DFT results

[r2SCAN molecular dynamics] clean Pt(111), one impact of a neutral 14.3 eV Xe atom, incident at 45° from the normal, on a line that passes 1.71 Å from Pt at the top and 0.47 Å from Pt at the top, slab at 0 K, depths below the host's highest atom, negative above it (remark: one trajectory, not a mean): kinetic energy of the slab (at 245.1 fs) = 2.11 eV, kinetic energy of the slab (at 290 fs) = 2.34 eV
[r2SCAN molecular dynamics] rearranged form of amorphous SiO2 with F, one impact of a neutral 25 eV Ar atom, incident along the normal, aimed at a point 0.1 Å from the middle of the widest gap between the top atoms, on a line that passes 1.84 Å from F 0.5 Å below the top and 1.56 Å from O 1.2 Å below the top, slab at 0 K, depths below the host's highest atom, negative above it (remark: the total energy wasn't well conserved; one trajectory, not a mean; a learned potential made the glass): kinetic energy of the slab (at 39.8 fs) = 3.43 eV, kinetic energy of the slab (at 47 fs) = 2.53 eV, kinetic energy of the slab (at 55.6 fs) = 5.83 eV, kinetic energy of the slab (at 118 fs) = 9.09 eV, kinetic energy of the slab (at 224.2 fs) = 7.68 eV, kinetic energy of the slab (at 335.9 fs) = 7.28 eV
[r2SCAN molecular dynamics] graphite(0001), one impact of a neutral 14 eV Ar atom, incident at 60° from the normal, on a line that passes 1.42 Å from C at the top and 1.17 Å from C at the top, slab at 0 K, depths below the host's highest atom, negative above it (remark: one trajectory, not a mean): kinetic energy of the slab (at 178.4 fs) = 2.38 eV
[r2SCAN molecular dynamics] Si(100)-2×1 fully covered by F-Si-Si-F dimers, one impact of a neutral 25 eV Ar atom, incident along the normal, on a line that passes 1.28 Å from F 1.5 Å above the top and 1.26 Å from Si at the top, slab at 0 K, depths below the host's highest atom, negative above it (remark: one trajectory, not a mean): kinetic energy of the slab (at 33.6 fs) = 6.48 eV, kinetic energy of the slab (at 41.8 fs) = 6.08 eV, kinetic energy of the slab (at 80.9 fs) = 12.05 eV, kinetic energy of the slab (at 140 fs) = 5.20 eV, kinetic energy of the slab (at 161 fs) = 6.30 eV, kinetic energy of the slab (at 203 fs) = 7.12 eV
[r2SCAN molecular dynamics] rearranged form of amorphous Si3N4 with NH2 and NH, one impact of a neutral 5 eV H atom, incident along the normal, on a line that passes 1.12 Å from N 4.2 Å below the top and 0.41 Å from Si 5.2 Å below the top, slab at 0 K, depths below the host's highest atom, negative above it (remark: the total energy wasn't well conserved; one trajectory, not a mean; a learned potential made the glass): kinetic energy of the slab (at 0.3 fs) = 0.00 eV, kinetic energy of the slab (at 2.3 fs) = 0.00 eV, kinetic energy of the slab (at 4.4 fs) = 0.00 eV, kinetic energy of the slab (at 6.4 fs) = 0.00 eV, kinetic energy of the slab (at 8.4 fs) = 0.00 eV, kinetic energy of the slab (at 10.4 fs) = 0.00 eV
[r2SCAN molecular dynamics] clean W(100), one impact of a neutral 8 eV He atom, incident along the normal, on a line that passes 1.18 Å from W at the top and 1.79 Å from W at the top, slab at 0 K, depths below the host's highest atom, negative above it (remark: one trajectory, not a mean): kinetic energy of the slab (at 25.3 fs) = 0.34 eV, kinetic energy of the slab (at 33.9 fs) = 0.42 eV, kinetic energy of the slab (at 38.1 fs) = 0.49 eV, kinetic energy of the slab (at 41.7 fs) = 0.47 eV, kinetic energy of the slab (at 48.7 fs) = 0.41 eV, kinetic energy of the slab (at 90.8 fs) = 0.17 eV
[r2SCAN molecular dynamics] clean Ru(0001), one impact of a neutral 35 eV Ar atom, incident along the normal, aimed at a point 0.1 Å from the middle of the widest gap between the top atoms, on a line that passes 1.46 Å from Ru at the top and 1.58 Å from Ru at the top, slab at 0 K, depths below the host's highest atom, negative above it (remark: one trajectory, not a mean): kinetic energy of the slab (at 41 fs) = 17.11 eV, kinetic energy of the slab (at 107.2 fs) = 8.79 eV, kinetic energy of the slab (at 129.7 fs) = 8.73 eV, kinetic energy of the slab (at 150.2 fs) = 10.92 eV, kinetic energy of the slab (at 189.5 fs) = 6.58 eV, kinetic energy of the slab (at 232.4 fs) = 3.91 eV
[r2SCAN molecular dynamics] fluorinated monoclinic HfO2(-111), with 18.3 F per nm², one impact of a neutral 25 eV Ar atom, incident along the normal, aimed at a point 0.1 Å from the highest Hf atom, on a line that passes 0.54 Å from F 1.8 Å above the top and 0.10 Å from Hf at the top, slab at 0 K, depths below the host's highest atom, negative above it (remark: one trajectory, not a mean): kinetic energy of the slab (at 204.3 fs) = 8.38 eV
[r2SCAN molecular dynamics] clean Mo(110), one impact of a neutral 35 eV Ar atom, incident along the normal, on a line that passes 0.87 Å from Mo at the top and 0.84 Å from Mo 2.1 Å below the top, slab at 0 K, depths below the host's highest atom, negative above it (remark: one trajectory, not a mean): kinetic energy of the slab (at 1 fs) = 0.00 eV, kinetic energy of the slab (at 6 fs) = 0.00 eV, kinetic energy of the slab (at 11 fs) = 0.00 eV, kinetic energy of the slab (at 16 fs) = 0.00 eV, kinetic energy of the slab (at 21.3 fs) = 0.17 eV, kinetic energy of the slab (at 26.4 fs) = 4.45 eV
[r2SCAN molecular dynamics] ML MoS₂, one impact of a neutral 25 eV He atom, incident along the normal, on a line that passes 1.44 Å from S at the top and 1.89 Å from S at the top, slab at 0 K, depths below the host's highest atom, negative above it (remark: one trajectory, not a mean): kinetic energy of the slab (at 69.6 fs) = 0.40 eV
[r2SCAN molecular dynamics] bare Ge(100), with buckled dimers (p(2×2)), one impact of a neutral 25 eV Ar atom, incident along the normal, on a line that passes 0.78 Å from Ge 3.0 Å below the top and 1.28 Å from Ge 4.4 Å below the top, slab at 0 K, depths below the host's highest atom, negative above it (remark: one trajectory, not a mean): kinetic energy of the slab (at 39.1 fs) = 1.75 eV, kinetic energy of the slab (at 40.9 fs) = 2.78 eV, kinetic energy of the slab (at 58.5 fs) = 6.25 eV, kinetic energy of the slab (at 102.2 fs) = 9.11 eV, kinetic energy of the slab (at 138.3 fs) = 6.04 eV, kinetic energy of the slab (at 161.5 fs) = 4.24 eV